Simulation summary

## IrSb2 [P21/c], (001) surface, 9.1 Å film
DFT-HSE06 results
remark: doubtful
electron work function: 4.7 eV

## HfPd2Ag [P4/mmm, #123], (110) slab, 7.2 Å thick film
N12 results
electron work function: 4.1 eV

## TaVMo, (100) surface slab, ca. 8 Å thick, in the ordered crystal's own setting, outermost V sites occupied by Nb
DFT-HSE06 results
electron work function: 3.9 eV

## FePt5 [P-62m, #189], (10-10) slab, 8.2 Å thick film
DFT-HSE06 results
electron work function: 5.1 eV